r2SCAN gives CdSc$_2$O$_4$ (space group Pnma, No. 62) a G of 67 GPa and a tensile modulus of 179 GPa.

r2SCAN gives Ru2ZrSi (space group Fm-3m) a G of 113 GPa and a tensile modulus of 293 GPa.

r2SCAN predicts that HfSnO$_4$ (space group Pmmm, No. 47) has a G of 103 GPa and a tensile modulus of 267 GPa.

r2SCAN predicts that Pt$_2$TiO$_6$ (space group Pbcn, No. 60) has a G of 100 GPa and a tensile modulus of 264 GPa.

r2SCAN gives LaYGa2O6 (space group R3) a G of 84 GPa and a tensile modulus of 217 GPa.

r2SCAN+U gives K$_2$NiO$_2$ (space group Immm, No. 71) a G of 33 GPa and a tensile modulus of 86 GPa.

r2SCAN+rVV10 predicts that TiSeI (space group P2$_1$/c, No. 14) has a G of 14 GPa and a tensile modulus of 35 GPa.

r2SCAN+U predicts that NbVO$_4$ (space group P-42$_1$m, No. 113) has a G of 90 GPa and a tensile modulus of 236 GPa.

r2SCAN predicts that Sr$_2$Ir$_2$O$_7$ (space group Fd-3m, No. 227) has a G of 83 GPa and a tensile modulus of 215 GPa.

r2SCAN predicts that AgCuZn$_2$Au$_2$Si$_2$Te$_8$ (space group P-4, No. 81) has a G of 22 GPa and a tensile modulus of 57 GPa.

r2SCAN predicts that LiMnIr6 (space group Fm-3m) has a G of 143 GPa and a tensile modulus of 365 GPa.

r2SCAN predicts that Lu$_2$BeO$_4$ (space group Pnma, No. 62) has a G of 69 GPa and a tensile modulus of 177 GPa.

r2SCAN predicts that Sr$_3$LaSi$_8$ (space group P-4m2, No. 115) has a G of 45 GPa and a tensile modulus of 110 GPa.

r2SCAN predicts that Hf2TiTaAl3 (space group P6mm) has a G of 106 GPa and a tensile modulus of 252 GPa.

r2SCAN gives La$_6$MgIn (space group P-6m2, No. 187) a G of 17 GPa and a tensile modulus of 43 GPa.

PBEsol predicts that Pt3Cu2ZnH2 (space group P4/mmm) has a G of 63 GPa and a tensile modulus of 172 GPa.

r2SCAN+U gives Cu4ZnPt3O8 (space group C2/m) a G of 41 GPa and a tensile modulus of 115 GPa.

r2SCAN predicts that YIrGe (space group Pnma) has a G of 72 GPa and a tensile modulus of 185 GPa.

r2SCAN+rVV10 predicts that L12 La$_3$In (space group Pm-3m, No. 221) has a G of 24 GPa and a tensile modulus of 59 GPa.

r2SCAN predicts that TiW$_3$C$_3$ (space group Pm-3m, No. 221) has a G of 228 GPa and a tensile modulus of 559 GPa.

r2SCAN predicts that BaLaBiTe (space group P4/mmm) has a G of 24 GPa and a tensile modulus of 60 GPa.

PBEsol predicts that Ta$_2$Nb$_2$V$_7$Ge (space group P-3m1, No. 164) has a G of 76 GPa and a tensile modulus of 203 GPa.

r2SCAN predicts that MgSi$_{10}$N$_{14}$ (space group P2$_1$/m, No. 11) has a G of 100 GPa and a tensile modulus of 250 GPa.

r2SCAN gives LuZrPd$_6$ (space group Fm-3m, No. 225) a G of 81 GPa and a tensile modulus of 209 GPa.